formula, system, functional, remark, result
Ge(111) surface with each topmost Ge atom bonded to one H atom, "etch step (*Ge)SiHCl2 → *GeH + SiCl2(g) (SiCl2 leaving), 1.25 nm² surface cell", r2SCAN+rVV10, "its k-points omit Γ, so the gap may be too wide", "bottom of the slab's unoccupied states relative to vacuum at the end of the step, with any evolved gas removed -3.20 eV"
"InGaZnO4 (amorphous, OH coverage 6.9 nm⁻²)", "reaction O-H* + Sn(tBu)(NMe2)3 → O-Sn(tBu)(NMe2)2* + HNMe2 (first ligand exchange), 1.16 nm² supercell", HSE06-D3(BJ)//r2SCAN+rVV10, one patch of a glass that a learned potential made, position of the reacted slab's lowest empty electronic state relative to E_vac after release of any product gas -2.79 eV
α-cristobalite SiO2(101) surface with 4.9 single silanol groups/nm², "reaction Si-O-H* + AlMe3 → Si-O-AlMe2* + CH4 (next cycle's ligand exchange; following O-H* + SiCl4 → O-SiCl3* + HCl and then O-SiCl3* + H2O → O-SiCl2(OH)* + HCl and then O-SiCl2(OH)* + H2O → O-SiCl(OH)2* + HCl and then O-SiCl(OH)2* + H2O → O-Si(OH)3* + HCl; the grafted Si is bonded to one O of the surface), 1.63 nm² supercell", HSE06-D3(BJ)//r2SCAN+rVV10, -, position of the reacted slab's lowest empty electronic state relative to E_vac after release of any product gas -1.54 eV